First-principles data

| Compound | System | Theory | Remark | Vacuum level at the polarization's positive face minus that at its negative face [eV] |
|---|---|---|---|---|
| free-standing (111) slab of polar orthorhombic (Pca21) HfO2 with 5 cation layers | polar axis c, with 2 H2O taken up on each face per 45 Å² cell | r2SCAN on r2SCAN+rVV10 geometries | not checked against measurements; sensitive to the arrangement of H | -1.65 |
| free-standing (011) slab of polar orthorhombic (Pca21) Hf0.5Zr0.5O2 with 4 cation layers | polar axis c, Hf and Zr in alternate planes, with 1 × (OH⁻ added on the positive face and H⁺ added on the negative face) per 37 Å² cell | r2SCAN on r2SCAN+rVV10 geometries | not checked against measurements; sensitive to the arrangement of H | 1.14 |
| a free-standing (001) film of 2 cation layers cut from polar orthorhombic (Pca21) ZrO2 | polar axis c, with 2 H2O taken up on each face per 27 Å² cell, faces named by its polarization as cut | r2SCAN on r2SCAN+rVV10 geometries | not checked against measurements; the film left that phase as it relaxed, and what it became depends on the search; sensitive to the arrangement of H | 0.00 |